DFT results

| Formula | Case | Theory | Remark | Bader charge of the Ga atom [e] | Total Bader charge of the ligands [e] | Outward displacement of the Ga atom [Å] | Length of the Ga atom's shortest bond to the surface [Å] | Number of the Ga atom's remaining bonds to the surface |
|---|---|---|---|---|---|---|---|---|
| (01-12) GaF3 at the fivefold site | top Ga atom (originally bonded to 5 F) carrying 1 dmae (the surface has 1 F fewer; dmae = 2-dimethylaminoethoxide), 2.01 nm² cell | r2SCAN+rVV10 | - | 2.12 | -0.40 | 0.51 | 1.90 | 4 |
| (0001) surface of GaN with an F : top-Ga ratio of 3 : 4 | top Ga atom (originally bonded to 3 N and 3 F) carrying 1 C2H5 (the surface has 1 F fewer), 1.40 nm² cell | r2SCAN+rVV10 | the polar slab has an unscreened field | 1.52 | -0.31 | 0.09 | 1.99 | 3 |